Computed values

Q: What does a mean-field microkinetic model on r2SCAN+rVV10//rev-vdW-DF2 (worse than guessing on published processes) give for CoSi-on-CoSi(100) thermal ALD (Co/Si-terminated starting surface, Co(CO)₃(NO) pulse, then Si₂Cl₆ pulse, then H₂ pulse) (doses: 10 Pa for 2 s then 100 Pa for 10 s then 100 Pa for 10 s, with 5 s purges) (remark: this model missed its lab check; growth from the precursor alone may be false; the model has no sink for the precursor's carbon, so any that stays limits growth; saturation is unsure, as dense layers rebuild the surface; the slab's lower magnetic state isn't used; unlimited, CVD-like growth from an endless supply of gas, off the film's composition, with solid SiO2 favoured; the precursor alone deposits more if its residues can form a compound)?
A: The net Co GPC at 300 °C is 200 atoms/nm², the net Si GPC at 300 °C is 2.0 atoms/nm², the net Co GPC at 400 °C is 200 atoms/nm² and the net Si GPC at 400 °C is 6.9 atoms/nm².

Q: What does a mean-field microkinetic model on rev-vdW-DF2 (worse than guessing on published processes) give for a thermal ALD recipe for CoSi₂ that doses Co(Me-amd)2 and then SiH₃Cl onto the Si-terminated CoSi₂(111) substrate (doses: 10 Pa for 2 s then 100 Pa for 10 s, with 5 s purges, Me-amd: N,N'-dimethylacetamidinate) (remark: this model missed its lab check; growth from the precursor alone may be false; the precursor already loosens a ligand as it lands; the model has no sink for the precursor's carbon, so any that stays limits growth; some by-products' volatility is assumed; saturation is unsure, as dense layers rebuild the surface; no growth of CoSi2, with solid C favoured; that may be false, as this functional puts deposition too far uphill)?
A: The net Co GPC at 100 °C is 0.00 atoms/nm² and the net Si GPC at 100 °C is 0.00 atoms/nm².